DFT results

| compound | symmetry | theory | remark | result |
|---|---|---|---|---|
| GaAg2SrF8 | P2/m, No. 10 | r2SCAN meta-GGA | - | elastic constant (C46) -5.2 GPa |
| Ge3As2Te6 | R-3m, No. 166 | r2SCAN+rVV10 | - | elastic constant (C11) 102 GPa; elastic constant (C12) 22.4 GPa; elastic constant (C13) 24.3 GPa; elastic constant (C33) 46.3 GPa; elastic constant (C44) 31.4 GPa; elastic constant (C14) -13.3 GPa |
| In5PdZr | P4/mmm, No. 123 | r2SCAN meta-GGA | - | elastic constant (C11) 123 GPa; elastic constant (C12) 51.0 GPa; elastic constant (C13) 69.9 GPa; elastic constant (C33) 129 GPa; elastic constant (C44) 23.3 GPa; elastic constant (C66) 22.9 GPa |
| AlCuSc4 | Cm, No. 8 | r2SCAN meta-GGA | - | elastic constant (C46) -1.1 GPa |
| Au2AgBa5 | I4/mcm, No. 140 | r2SCAN meta-GGA | - | elastic constant (C11) 29.5 GPa; elastic constant (C12) 15.0 GPa; elastic constant (C13) 16.4 GPa; elastic constant (C33) 28.0 GPa; elastic constant (C44) 4.5 GPa; elastic constant (C66) 8.3 GPa |
| Ga2AuSr2 | C2/m, No. 12 | r2SCAN meta-GGA | - | elastic constant (C11) 53.7 GPa; elastic constant (C12) 39.1 GPa; elastic constant (C13) 23.1 GPa; elastic constant (C22) 65.7 GPa; elastic constant (C23) 31.7 GPa; elastic constant (C33) 66.6 GPa |
| PtSr6Ba2 | Fm-3m, No. 225 | r2SCAN meta-GGA | - | elastic constant (C11) 16.8 GPa; elastic constant (C12) 9.7 GPa; elastic constant (C44) 10.0 GPa |
| C8H12N2NiO4S | Pmc2_1, No. 26 | r2SCAN+rVV10 | - | elastic constant (C44) 24.2 GPa; elastic constant (C55) 7.4 GPa; elastic constant (C66) 3.8 GPa |
| MnMgSi2O6 | C2/c, No. 15 | r2SCAN+U | - | elastic constant (C44) 66.2 GPa; elastic constant (C55) 61.9 GPa; elastic constant (C66) 45.0 GPa; elastic constant (C15) 26.4 GPa; elastic constant (C25) 7.5 GPa; elastic constant (C35) 3.7 GPa |
| GaMg2Ca3 | Cmmm, No. 65 | r2SCAN meta-GGA | - | elastic constant (C44) 29.3 GPa; elastic constant (C55) 35.1 GPa; elastic constant (C66) 9.6 GPa |
| potassamide (KNH2) | P2_1/m, No. 11 | r2SCAN+rVV10 | - | elastic constant (C46) 0.5 GPa |
| Sn2Al2Ca2O9 | Pbcn, No. 60 | r2SCAN meta-GGA | - | elastic constant (C11) 215 GPa; elastic constant (C12) 88.7 GPa; elastic constant (C13) 107 GPa; elastic constant (C22) 275 GPa; elastic constant (C23) 80.1 GPa; elastic constant (C33) 171 GPa |
| Ir12Fe3Mn | P4/mmm, No. 123 | r2SCAN meta-GGA | - | elastic constant (C11) 451 GPa; elastic constant (C12) 228 GPa; elastic constant (C13) 225 GPa; elastic constant (C33) 447 GPa; elastic constant (C44) 216 GPa; elastic constant (C66) 219 GPa |
| K3Fe2Se4 | Pnma | r2SCAN+rVV10 | - | elastic constant (C44) 12.0 GPa; elastic constant (C55) 14.6 GPa; elastic constant (C66) 13.9 GPa |
| Ga2AgPd3 | P4/mmm, No. 123 | r2SCAN meta-GGA | - | elastic constant (C11) 182 GPa; elastic constant (C12) 127 GPa; elastic constant (C13) 132 GPa; elastic constant (C33) 174 GPa; elastic constant (C44) 62.9 GPa; elastic constant (C66) 56.5 GPa |
| BiAuSeS | R3m | r2SCAN+rVV10 | - | elastic constant (C11) 51.4 GPa; elastic constant (C12) 31.8 GPa; elastic constant (C13) 55.5 GPa; elastic constant (C33) 159 GPa; elastic constant (C44) 1.0 GPa; elastic constant (C14) 2.7 GPa |
| HgAgBr3 | Cmc2_1, No. 36 | r2SCAN+rVV10 | elastically unstable | elastic constant (C44) -3.2 GPa; elastic constant (C55) 6.1 GPa; elastic constant (C66) 6.8 GPa |
| CrHo3B7 | Cmcm, No. 63 | r2SCAN meta-GGA | - | elastic constant (C44) 170 GPa; elastic constant (C55) 178 GPa; elastic constant (C66) 161 GPa |
| GaBa2AsN | P2_1/m, No. 11 | r2SCAN+rVV10 | - | elastic constant (C11) 84.8 GPa; elastic constant (C12) 28.5 GPa; elastic constant (C13) 33.5 GPa; elastic constant (C22) 80.7 GPa; elastic constant (C23) 28.6 GPa; elastic constant (C33) 83.9 GPa |
| FeSr2N2 | P-1, No. 2 | r2SCAN meta-GGA | - | elastic constant (C11) 115 GPa; elastic constant (C12) 48.8 GPa; elastic constant (C13) 52.9 GPa; elastic constant (C22) 129 GPa; elastic constant (C23) 41.6 GPa; elastic constant (C33) 135 GPa |
| Bi3InSr3 | Pnma, No. 62 | r2SCAN+rVV10 | - | elastic constant (C11) 57.0 GPa; elastic constant (C12) 24.6 GPa; elastic constant (C13) 19.8 GPa; elastic constant (C22) 66.6 GPa; elastic constant (C23) 18.1 GPa; elastic constant (C33) 49.6 GPa |
| UK4O5 | P-1, No. 2 | r2SCAN meta-GGA | - | elastic constant (C45) 4.4 GPa; elastic constant (C46) -1.4 GPa; elastic constant (C56) 1.7 GPa |
| InPS4 | P-1, No. 2 | r2SCAN+rVV10 | - | elastic constant (C44) 9.9 GPa; elastic constant (C55) 9.1 GPa; elastic constant (C66) 12.7 GPa; elastic constant (C14) -0.3 GPa; elastic constant (C15) 5.2 GPa; elastic constant (C16) 2.2 GPa |
| GaRh6Mg5 | Immm, No. 71 | r2SCAN meta-GGA | - | elastic constant (C44) 83.4 GPa; elastic constant (C55) 60.4 GPa; elastic constant (C66) 81.8 GPa |
| Ge5Si11 | Cm, No. 8 | r2SCAN meta-GGA | - | elastic constant (C44) 76.8 GPa; elastic constant (C55) 75.1 GPa; elastic constant (C66) 51.0 GPa; elastic constant (C15) 4.9 GPa; elastic constant (C25) 5.5 GPa; elastic constant (C35) -10.4 GPa |
| PtCoPr2O6 | P2_1/c, No. 14 | r2SCAN+U | - | elastic constant (C46) -6.6 GPa |
| Ga2Au3Mg3 | C2/m, No. 12 | r2SCAN meta-GGA | - | elastic constant (C46) -12.0 GPa |
| Al4Ca2Sr | Immm, No. 71 | r2SCAN meta-GGA | - | elastic constant (C44) 44.7 GPa; elastic constant (C55) 27.2 GPa; elastic constant (C66) 39.6 GPa |
| Fe3MnAs4 | Pm, No. 6 | r2SCAN meta-GGA | - | elastic constant (C11) 174 GPa; elastic constant (C12) 38.0 GPa; elastic constant (C13) 52.6 GPa; elastic constant (C22) 133 GPa; elastic constant (C23) 27.2 GPa; elastic constant (C33) 147 GPa |
| SnNi6Te2 | I4mm, No. 107 | r2SCAN meta-GGA | - | elastic constant (C11) 182 GPa; elastic constant (C12) 74.0 GPa; elastic constant (C13) 98.5 GPa; elastic constant (C33) 177 GPa; elastic constant (C44) 63.1 GPa; elastic constant (C66) 44.1 GPa |
| C12H11Br2NO2 | P-1 | r2SCAN+rVV10 | - | elastic constant (C24) 1.8 GPa; elastic constant (C25) -2.0 GPa; elastic constant (C26) 2.4 GPa; elastic constant (C34) -2.1 GPa; elastic constant (C35) -7.7 GPa; elastic constant (C36) 1.2 GPa |
| YBa2Te3 | C2/m, No. 12 | r2SCAN+rVV10 | - | elastic constant (C46) 16.5 GPa |